We ran RPBE//r2SCAN+rVV10 on the reaction HF(g) → HF(surface, split or whole) on anatase TiO2(001) fluorinated with 4.7 terminal F nm⁻², plus 1.6 HF nm⁻² adsorbed (1.28 nm² cell) (remark: not checked against measurements; a rebuilt layer, which a real surface needn't reach) and found that its coverage-averaged reaction energy, 0 → this coverage is -0.61 eV and its mean reaction energy between 0.8 nm⁻² and this coverage is -0.92 eV. We ran r2SCAN on a free-standing 1.14 nm thick (110) film of WSi2 (I4/mmm) (5 atomic layers, with 5.6 N atoms/nm² adsorbed in an ordered layer on the top face, 300 K, current along [1-1-1]) (remark: not checked against measurements) and found that its Sharvin conductance per unit width is 5.93 G₀/nm, its ballistic electrical conductance divided by cross-section area is 0.404 ×10¹⁵ S/m², its ballistic conductance per unit area relative to bulk is 2.65, its conductivity normalised by its bulk value at the same constant τ is 1.06 and its ballistic conductance ratio G/G_clean (same crystallographic direction) is 1.01. When an ordered monolayer of the amine C8H19N (R-NH2 → RNH2*, R = octyl) on bare NiAl(110) surface is calculated with optB88-vdW on rev-vdW-DF2 geometries (remark: not checked against measurements; a small difference, which magnifies errors), the differential reaction energy per molecule from 3.46 to 4.33 molecules/nm² (negative = favorable) is -1.4 eV. We ran r2SCAN+rVV10//rev-vdW-DF2 on the reaction Hf(NH3)Br2* → Hf(NH2)Br2* + H* on Hf/N-terminated HfN(100) (remark: the same calculation in rev-vdW-DF2 missed its lab check; the barrier may be too low, as DFT didn't follow the whole path) and found that its energy barrier for the surface reaction from the adsorbed initial state is 0.65 eV. When Pb_Zn in wurtzite ZnO (in its lowest form at each charge) is calculated with HSE06 (remark: not checked against measurements), the E_f(strained) − E_f(unstrained) for q = +1 at E_F = E_VBM, hydrostatic ΔV/V_0 = -1.5% is 191 meV, the E_f(strained) − E_f(unstrained) for q = +1 at E_F = E_VBM, hydrostatic ΔV/V_0 = +1.5% is -184 meV, the formation enthalpy change of the defect in charge state +1 with -2% equibiaxial strain in the (001) plane, Fermi energy at the valence-band edge is 280 meV, the formation enthalpy change of the defect in charge state +1 with +2% equibiaxial strain in the (001) plane, Fermi energy at the valence-band edge is -308 meV, the change in defect formation energy at -1% strain under uniaxial stress along [100], charge state +1, Fermi level at the VBM is 57 meV and the change in defect formation energy at +1% strain under uniaxial stress along [100], charge state +1, Fermi level at the VBM is -27 meV. When W_Zr in monoclinic ZrO2 (P21/c) (charge 0, spin 1, about C1 symmetry, nucleus: O with 2 Zr at 2.05 to 2.13 Å and 1 W at 2.06 Å, 2.06 Å from the atom with the most spin) is calculated with HSE06, the ¹⁷O A-tensor eigenvalue of smallest magnitude is 2.71 MHz, the ¹⁷O A-tensor eigenvalue of intermediate magnitude is -3.07 MHz, the largest-magnitude principal value of the ¹⁷O hyperfine tensor is 7.56 MHz and the core-polarisation term of the isotropic ¹⁷O HFCC is 2.19 MHz. We ran PBE0-D3(BJ)/SMD//B3LYP-D4 on the oxidation by H2O2(aq) combined with H3O⁺ of the germanium-silicon bond in the GeH2(SiH3)-SiH3 cluster used to model SiGe (3 further explicit waters, etchant at 1 mol/L, its parts already together, one-step oxidation) (remark: this method missed its lab check; the change with temperature is unreliable; ωB97M-V's barriers for Ge and SiGe are far above those from measured etch rates) and found that its log₁₀(k_TST/s⁻¹) per bond (80 °C, [preassociated etchant] = 1 M) is -6.5. When the (Hf_Ga + V_Ga) complex in β-Ga2O3 (C2/m) (charge -1, spin 1/2, on the Ga site with 4 O at a mean 1.84 Å and the Ga site with 4 O at a mean 1.84 Å, about Cs symmetry, nucleus: Ga with 4 O at 1.83 to 1.86 Å, 4.28 Å from the atom with the most spin) is calculated with HSE06 (remark: this charge is never the stable one), the C_Q(⁶⁹Ga) is 15.5 MHz, the nuclear quadrupole coupling asymmetry η is 0.86 and the Voronoi atomic spin population ρ is 0.000 electrons. When a Ga atom (bonded to 4 O; 3.59 Å from the defect) at interstitial H (charge -1; as H on metal; nearest metals Ga at 1.6 Å, Ga at 2.3 Å, Ga at 2.6 Å, Ga at 3.0 Å and Ga at 3.2 Å) in gallium zinc oxide (amorphous, 5 Ga per 1 Zn) is calculated with LAK on r2SCAN geometries (remark: such values missed their lab check; a learned potential made the glass; usually not the lowest form at this charge), the quadrupole interaction constant C_Q of the ⁷¹Ga nucleus is -34.2 MHz. When dissolved Ir in ZrSi2 (Cmcm) (rich limits set by the pure elements or spontaneous vacancies, ignoring other compounds) is calculated with RPBE on r2SCAN geometries (remark: the same calculation in r2SCAN missed its lab check; this route is in doubt), the Zr-rich equilibrium activation enthalpy of diffusion via V_Zr, with its most stable site as the zero of energy is 9.59 eV and the activation energy for Zr-vacancy-mediated diffusion at equilibrium under Si-rich conditions, referenced to the most stable site is 6.19 eV. We ran binary-encounter-Bethe (BEB) theory on G0W0 levels//ωB97X-D3(BJ) on gaseous TeCl(OEt) (name: chloro(ethoxo)tellurium) (remark: not checked against measurements) and found that its total cross section for ionization by electron impact at 10 eV is 0.456 Å², its total cross section for ionization by electron impact at 12 eV is 1.12 Å², its total cross section for ionization by electron impact at 15 eV is 3.08 Å², its total cross section for ionization by electron impact at 20 eV is 6.71 Å², its total cross section for ionization by electron impact at 30 eV is 11.7 Å² and its total cross section for ionization by electron impact at 50 eV is 15.5 Å². When the aqueous equilibrium [Rh(H2O)6]³⁺ + C2H8N2 ⇌ [Rh(C2H8N2)(H2O)4]³⁺ + 2 H2O (ligand, in any protonation state: ethylenediamine) is calculated with ωB97M-V/SMD//B3LYP-D4 with 12 explicit outer waters (remark: this method missed its lab check; the method's mean absolute error on like measurements is 2.5 log units; a structure keeps a stray imaginary mode), the common logarithm of the equilibrium binding constant at 25 °C is 26.3 and the standard Gibbs free energy of reaction at 25 °C is -149.9 kJ mol⁻¹.